Computed values

r²SCAN+U run on Ni3Fe2Ti(PO4)6 (R3) finished: closest P–O contact distance = 1.50 angstrom, closest Ti–O contact distance = 1.85 angstrom, closest Ni–O contact distance = 1.94 angstrom, closest Fe–O contact distance = 2.02 angstrom
HSE06 run on MgSi (Pnma) finished: theoretical E_gap = 0.0 eV
r²SCAN shifted to the HSE06 gap run on HgCrSeO6 (C2) finished: static refractive index n(0) = 2.31, high-frequency dielectric constant = 5.36, refractive index at 589 nm = 2.52, Δn (long-wavelength limit) = 0.246, birefringence (λ = 589 nm) = 0.354, direct optical absorption onset E_onset at 1 μm⁻¹ = 2.39 eV
r²SCAN run on Sc2Ir4GaSi3 (P-4m2) finished: K_0 = 195 GPa